Computed values

La₂Ru₂GeSi (P4mm) (under an applied pressure of 6 GPa) was studied in HSE06 hybrid DFT, where its cell volume per atom equals 20 A^3/atom.
Within GGA-PBEsol, AgCd₂GaTe₄ (I4̄2m) is found to have an electron effective mass of 0.05 m0.
Within HSE06 hybrid DFT, ScAlN2 (R3m) (-3% biaxial strain in the (11-20) plane) is found to have a calculated Eg of 4.0 eV.
Within HSE06+D3, Bi₂STeCl₂ (P3m1) (uniaxial strain ∥ [0001]: +1%) is found to have a lowest optical phonon frequency at Γ (imaginary shown as negative) of 13.93 cm^-1.